Calculations on an O atom (neighbours Ga at 1.80 Å (which has 3 O), In at 2.16 Å (5 O), In at 2.18 Å (6 O); 2.92 Å from the defect) at an O vacancy (charge +1; the missing O was bonded to 2 In and 1 Ga; nearest metals Ga at 1.7 Å, In at 1.9 Å, In at 2.4 Å, Zn at 3.2 Å and Zn at 3.3 Å) in InGaZnO₄ (amorphous, quench rate = 3 K/ps) with HSE06 on r2SCAN geometries (remark: a learned potential made the glass; this form is never the stable one in HSE06) yield a net s spin on the atom (in its PAW sphere) of 0.005 electrons and a net p spin on the atom (in its PAW sphere) of 0.060 electrons.